Computed values

Crystal & Space group & System & Theory & Remark & Surface energy γ [J m-2] & experiment \\
\hline
hcp Ru & P63/mmc & (10-10) surface, 11.7 Å film & MACE-MPA-0 (machine-learned potential) & - & 2.87 & - \\
rhombohedral Sn4C3Ge & R3m & (11-20) surface plane, 9.4 Å slab & DFT (r2SCAN) & doubtful: it includes the strain energy of another functional's geometry & 1.06 & - \\
orthorhombic Nb2WCN2 & Amm2 & (010) surface plane, 7.3 Å slab & SevenNet-l3i5 (machine-learned potential) & - & 2.35 & - \\
rhombohedral NbSbF & R3m & (11-20) surface plane, 4.6 Å slab & PET-MAD-S 1.6 (machine-learned potential) & - & 0.62 & - \\
rutile TiO2 & - & (100) surface plane, 4.6 Å slab & DFT (r2SCAN) & doubtful: it includes the strain energy of another functional's geometry & 0.91 & TiO2 (rutile, P42/mnm): mean surface energy 2.2 J/m² (anhydrous surface) \\
trigonal InBPAs & P3m1 & (11-20) surface plane, 3.7 Å slab & DFT (PBEsol) & - & 0.35 & - \\
rhombohedral HgPbSTe & R3m & (11-20) surface plane, 4.8 Å slab & DFT (PBEsol) & - & 0.23 & - \\
hexagonal LaPd2Zn & P6_3/mmc & (10-10) surface plane, 3.8 Å slab & MACE-MPA-0 (machine-learned potential) & - & 1.22 & - \\
orthorhombic PdPtSn8 & C222 & (100) surface plane, 9.6 Å slab & DFT (PBE) & doubtful: it includes the strain energy of another functional's geometry & 0.73 & - \\
Au & Fm-3m & (111) surface, 4.7 Å film & MACE-MPA-0 (machine-learned potential) & - & 0.70 & Au (fcc, Fm-3m): mean surface energy 1.4 J/m² (solid surface tension) \\
monoclinic SrSO3 & P2_1/m & (010) surface plane, 15.7 Å slab & DFT (PBEsol) & - & 0.57 & - \\
trigonal CoNi2Al3 & P-3m1 & (10-10) surface plane, 7.0 Å slab & DFT (PBEsol) & - & 2.20 & - \\